Task: estimate the r²SCAN+rVV10 with independent particles and HSE06's gap, at 589 nm result for CsAu₃Te₂ [P3̄m1].
Answer: optical birefringence at λ = 589 nm (provided ħω is below the direct bandgap) 0.096 and refractive index at 589 nm (for photon energies below the direct gap) 2.98

Q: What does r²SCAN with independent particles and HSE06's gap, at 589 nm give for β-SnF₂ [P2₁2₁2₁]?
A: The optical birefringence at λ = 589 nm (provided ħω is below the direct bandgap) is 0.044 and the refractive index at 589 nm (for photon energies below the direct gap) is 1.86.

Task: estimate the r²SCAN+rVV10 with independent particles and HSE06's gap, at 589 nm result for Hg₃SnF₆ [P1̄].
Answer: optical birefringence at λ = 589 nm (provided ħω is below the direct bandgap) 1.069 and refractive index at 589 nm (for photon energies below the direct gap) 2.32

Task: estimate the r²SCAN+rVV10 with independent particles and HSE06's gap, at 589 nm result for Tc₄O₁₁F₆ [P1̄].
Answer: optical birefringence at λ = 589 nm (provided ħω is below the direct bandgap) 0.345 and refractive index at 589 nm (for photon energies below the direct gap) 2.36

Q: What does r²SCAN+rVV10 with independent particles and HSE06's gap, at 589 nm give for ScInOBr2 [Cmcm]?
A: The optical birefringence at λ = 589 nm (provided ħω is below the direct bandgap) is 0.112 and the refractive index at 589 nm (for photon energies below the direct gap) is 2.36.

Task: estimate the r²SCAN+rVV10 with independent particles and HSE06's gap, at 589 nm result for KInZrBr₆ [R3].
Answer: optical birefringence at λ = 589 nm (provided ħω is below the direct bandgap) 0.073 and refractive index at 589 nm (for photon energies below the direct gap) 2.20

Q: What does r²SCAN with independent particles and HSE06's gap, at 589 nm give for Li₂CuNbS₄ [P4̄2m]?
A: The optical birefringence at λ = 589 nm (provided ħω is below the direct bandgap) is 0.244 and the refractive index at 589 nm (for photon energies below the direct gap) is 2.22.

Task: estimate the r²SCAN+rVV10 with independent particles and HSE06's gap, at 589 nm result for AlPSe4 [I222].
Answer: optical birefringence at λ = 589 nm (provided ħω is below the direct bandgap) 0.243 and refractive index at 589 nm (for photon energies below the direct gap) 2.45